crystal  system  theory  remark  ¹¹⁵In quadrupole coupling C_Q (eQV_zz/h) [MHz]
In-Ga-O in the amorphous phase (In:Ga at. ratio 2:1)  In atom (bonded to 6 O; 3.41 Å from the defect) at an O vacancy holding two H (charge 0; as two H on metals; the missing O was bonded to 2 In and 1 Ga; nearest metals Ga at 1.9 Å, In at 2.0 Å, In at 2.1 Å, In at 3.4 Å and In at 3.8 Å)  LAK on r2SCAN geometries  such values missed their lab check, which had only other elements; a learned potential made the glass; the structure isn't a minimum in HSE06; includes a lasting rearrangement of the glass  320